Calculated properties

low-density amorphous InGaZnO4 (5.53 g/cm³), O atom (bonded to 2 In and 2 Zn; 3.95 Å from the defect) at interstitial H (charge -1; as a hydroxyl; nearest metals Zn at 2.4 Å, Zn at 2.5 Å, Zn at 2.6 Å, In at 3.3 Å and Ga at 3.4 Å) / HSE06 on r2SCAN geometries (remark: such values missed their lab check; a learned potential made the glass; it may ionize in a larger cell; metals trap two of the electrons, and in HSE06 such forms are almost never as stable as charge +1; includes a lasting rearrangement of the glass) / nuclear quadrupole coupling constant C_Q of ¹⁷O: 1.98 MHz